Formula & Space group & System & measured & Functional & Remark & Result \\
\hline
monoclinic Hf2 I3 P3 & Pm & - & - & PBE+D3(BJ) & - & cell volume per atom 24.9 Å3/atom \\
ceria (CeO2) & Fm-3m & neutral O vacancy, 24-atom cell, Ce-rich & - & SevenNet-0 (machine-learned potential) & - & formation energy E_f -2.19 eV \\
(010) orthorhombic Ge1 Pt2 Si1 surface & Pmc2_1 & 18.3 Å thick film & - & r²SCAN+SOC & doubtful: it includes the strain energy of another functional's geometry & E_surf 1.84 J/m2 \\
baddeleyite (ZrO2) & - & (001) facet, 5.3 Å thick film & ZrO2 (phase not stated): electron affinity = 2.07 eV & DFT (PBE) & doubtful: the cells may differ in a second way, such as a distortion that only some of them made, so their differences needn't come from the stated change & electron affinity (EA) 3.10 eV \\